Calculated properties

Task: estimate the DFT (PBEsol) result for LiCuIBr (R3m) (remark: doubtful).
Answer: m_h* (harmonic average over directions) 0.847 mₑ

Q: What does DFT (PBEsol) give for cadmium metastannate (CdSnO₃) (R32, No. 155) (remark: doubtful)?
A: The m_h* (harmonic average over directions) is 1.594 mₑ.

Task: estimate the DFT (PBE) result for Al1 O6 Sc2 Ti1 (R32, No. 155).
Answer: m_h* (harmonic average over directions) 3.967 mₑ and highest spin moment of any atom 0.732 μ_B

Q: What does PBE+D3(BJ) give for AsSbSTe2 (R3m)?
A: The m_h* (harmonic average over directions) is 0.154 mₑ.

Task: estimate the PBE+D3 result for Mg1 O6 Zn5 (Cm, No. 8).
Answer: m_h* (harmonic average over directions) 0.618 mₑ

Task: estimate the DFT (PBE) result for BaSrZr2O6 (P4/mmm) (-2.4% biaxial strain in the (110) plane, other dimensions held).
Answer: m_h* (harmonic average over directions) 1.237 mₑ and average in-plane normal stress (+ tensile, − compressive) -9.794 GPa

Q: What does GLLB-SC give for Nb1 O5 Ta1 (P2/m, No. 10) (remark: doubtful)?
A: The m_h* (harmonic average over directions) is 6.121 mₑ.

Q: What does DFT (PBE) give for a sheet of As2SeS2 (+1% biaxial strain in its plane)?
A: The m_h* (harmonic average over directions) is 0.946 mₑ, the strain energy is 0.676 meV/atom and the average in-plane stress (tensile positive) is 0.222 N/m.

Task: estimate the AM05 result for Ge1 N4 Sn2 (P2₁/m, No. 11) (+1.8% shear strain between [100] and [010]) (remark: doubtful).
Answer: m_h* (harmonic average over directions) 4.787 mₑ

Q: What does PBE+D3(BJ) give for HfSSe (C2/m) (+0.75% shear strain between [010] and [001])?
A: The m_h* (harmonic average over directions) is 0.278 mₑ, the strain energy is 0.215 meV/atom and the σ_shear is 0.401 GPa.

Q: What does DFT (PBE) give for Mo2 O12 Te1 W1 (I4mm, No. 107) (+1% biaxial strain in the (001) plane) (remark: doubtful)?
A: The m_h* (harmonic average over directions) is 1.627 mₑ.

Q: What does DFT (PBE) give for Ca3GeSe4 (Pm-3m)?
A: The m_h* (harmonic average over directions) is 0.089 mₑ.

Q: What does DFT (PBE) give for InScO3 (R3c) (at 20 GPa) (remark: doubtful)?
A: The m_h* (harmonic average over directions) is 2.058 mₑ.

Task: estimate the DFT (PBEsol) result for Na1 O6 Sc1 Zr2 (I4̄2m, No. 121).
Answer: m_h* (harmonic average over directions) 1.259 mₑ

Task: estimate the DFT (PBEsol) result for GeSiO4 (C2) (+1.5% uniaxial strain along [100]) (remark: doubtful).
Answer: m_h* (harmonic average over directions) 4.588 mₑ

Q: What does mBJ give for B2 N1 P1 (Pmm2, No. 25) (at 1 GPa)?
A: The m_h* (harmonic average over directions) is 0.541 mₑ.

Q: What does DFT (PBE) give for HgZn7SeTe7 (Pm) (-1% uniaxial strain along [001])?
A: The m_h* (harmonic average over directions) is 0.186 mₑ, the strain energy is 0.766 meV/atom and the longitudinal stress in uniaxial tension (+) or compression (−) is -0.758 GPa.

Task: estimate the DFT (PBEsol) result for Ge1 Hf2 O6 (C2, No. 5) (remark: doubtful).
Answer: m_h* (harmonic average over directions) 4.149 mₑ

Q: What does mBJ give for strontium gallium tantalate (Sr₂GaTaO₆) (I4/m, No. 87) (-1% biaxial strain in the (001) plane) (remark: doubtful)?
A: The m_h* (harmonic average over directions) is 1.727 mₑ.

Task: estimate the DFT (PBE) result for Li1 Na1 Nb1 O6 Ta1 (R3, No. 146) (-1.6% biaxial strain in the (0001) plane).
Answer: m_h* (harmonic average over directions) 2.518 mₑ, strain energy 4.365 meV/atom and average in-plane normal stress (+ tensile, − compressive) -3.522 GPa

Task: estimate the DFT (PBEsol) result for Al4 In1 P5 (R3m, No. 160) (+1% uniaxial strain along [0001], other dimensions held).
Answer: m_h* (harmonic average over directions) 0.356 mₑ, strain energy 1.020 meV/atom and longitudinal stress in uniaxial tension (+) or compression (−) 1.558 GPa

Q: What does DFT (r2SCAN) give for BaCaSn2O6 (Amm2) (remark: doubtful)?
A: The m_h* (harmonic average over directions) is 1.372 mₑ.

Task: estimate the DFT-LDA result for Br2 Cl3 F3 (Cm, No. 8) (remark: doubtful: it relaxed to a cell whose proportions differ from the given one's by over 8%).
Answer: m_h* (harmonic average over directions) 2.419 mₑ

Task: estimate the DFT (r2SCAN) result for a sheet of Cd1 Se2 Sn1.
Answer: m_h* (harmonic average over directions) 0.663 mₑ

Task: estimate the DFT (PBE) result for S1 Se3 Sn4 (Pm, No. 6) (remark: doubtful).
Answer: m_h* (harmonic average over directions) 0.392 mₑ

Q: What does DFT (PBE) give for BaZr2O5 (C2/m)?
A: The m_h* (harmonic average over directions) is 3.856 mₑ.

Task: estimate the DFT (PBE) result for a sheet of Al1 H1 O2 (+2.4% uniaxial strain in its plane, at right angles to a shortest lattice vector, other dimensions held) (remark: doubtful: the differences between the cells may be largely numerical noise or rounding).
Answer: m_h* (harmonic average over directions) 0.762 mₑ

Q: What does LDA (VWN) give for Hf1 S4 Sn1 (P3m1, No. 156) (remark: doubtful)?
A: The m_h* (harmonic average over directions) is 0.887 mₑ.

Task: estimate the GLLB-SC result for Cd1 Cl4 Pb1 (P2/m, No. 10).
Answer: m_h* (harmonic average over directions) 1.506 mₑ

Task: estimate the PBEsol+U result for Hf1 O4 V1 (P4̄m2, No. 115) (remark: doubtful).
Answer: m_h* (harmonic average over directions) 1.893 mₑ

Q: What does DFT (PBE) give for potassium metathioborate (KBS₂) (R3m, No. 160) (remark: doubtful)?
A: The m_h* (harmonic average over directions) is 0.845 mₑ.

Q: What does PBEsol+D3(BJ) give for Ga2 In1 P3 (P3m1, No. 156) (+1% biaxial strain in the (0001) plane)?
A: The m_h* (harmonic average over directions) is 0.194 mₑ, the strain energy is 2.292 meV/atom and the average in-plane normal stress (+ tensile, − compressive) is 1.696 GPa.